Computed values

Sc2Ni2Ga3 (space group C2/m) by r2SCAN meta-GGA -> interband imaginary permittivity ε″ at 3 eV 12, interband imaginary permittivity ε″ at 5 eV 9.5
Ca2Rh3PdGe4 (space group P-4m2) by r2SCAN meta-GGA -> interband imaginary permittivity ε″ at 3 eV 6.9, interband imaginary permittivity ε″ at 5 eV 6.3
KCu4As2 (space group R-3m) by r2SCAN meta-GGA -> interband imaginary permittivity ε″ at 3 eV 11, interband imaginary permittivity ε″ at 5 eV 6.9
PdCu2 (space group I4/mmm) by r2SCAN meta-GGA -> interband imaginary permittivity ε″ at 3 eV 9.2, interband imaginary permittivity ε″ at 5 eV 5.0